First-principles data

compound & symmetry & case & method & remark & result \\
\hline
cubic diamond (carbon) & - & substitutional N impurity neighboring a substitutional S impurity, charge +2, spin 1/2, about C3v symmetry, nucleus: C with 3 C at 1.52 to 1.53 Å and 1 S at 1.68 Å, 2.95 Å from the atom with the most spin, mean of 3 alike & r2SCAN on HSE06 geometries & in a test radical the isotropic part was over 25% off the all-electron value & A$_{iso}$(¹³C) -6.88 MHz; axial component b of the carbon-13 hyperfine tensor (A∥ = a + 2b) 1.52 MHz \\
4H-SiC & P63mc & C on Si's site next to C on Si's site, 4H polytype, charge +1, spin 1/2, on the quasi-cubic site of Si and the quasi-cubic site of Si, about C1 symmetry, nucleus: C with 1 C at 1.56 Å and 2 Si at 1.90 to 1.91 Å, with the most spin & PBEsol on HSE06 geometries & - & A$_{iso}$(¹³C) 68.4 MHz; axial component b of the carbon-13 hyperfine tensor (A∥ = a + 2b) 53.7 MHz; net unpaired spin inside the atomic Voronoi polyhedron 0.588 electrons \\
wurtzite aluminum nitride & - & C-on-N substitution neighboring a C-on-N substitution, charge +3, spin 1/2, about Cs symmetry, nucleus: C with 1 C at 1.34 Å and 4 Al at 1.93 to 2.30 Å, part of the defect, 1.34 Å from the atom with the most spin & DFT-HSE06 & - & A$_{iso}$(¹³C) 6.30 MHz; axial component b of the carbon-13 hyperfine tensor (A∥ = a + 2b) 28.8 MHz; net unpaired spin inside the atomic Voronoi polyhedron 0.287 electrons; spin-up minus spin-down s occupation in the atom's PAW sphere 0.005 electrons; integrated p spin density inside the atomic PAW sphere 0.138 electrons \\
sapphire (alumina) & - & C-on-Al substitution neighboring a La-on-Al substitution, charge +2, spin 1/2, about C1 symmetry, nucleus: C with 3 O at 1.28 to 1.30 Å, part of the defect, 2.64 Å from the atom with the most spin & DD-PBE0 on HSE06 geometries & - & A$_{iso}$(¹³C) 0.08 MHz; axial component b of the carbon-13 hyperfine tensor (A∥ = a + 2b) 0.69 MHz; net unpaired spin inside the atomic Voronoi polyhedron -0.001 electrons \\
h-BN & P63/mmc & C on N's site next to interstitial H, at the measured lattice, charge -1, spin 1/2, about C3v symmetry, nucleus: C with 1 H at 1.29 Å and 3 B at 1.51 Å, part of the defect, 1.29 Å from the atom with the most spin & DD-PBE0 on HSE06 geometries & this charge is never the stable one & A$_{iso}$(¹³C) 96.8 MHz; axial component b of the carbon-13 hyperfine tensor (A∥ = a + 2b) 3.82 MHz; net unpaired spin inside the atomic Voronoi polyhedron 0.076 electrons \\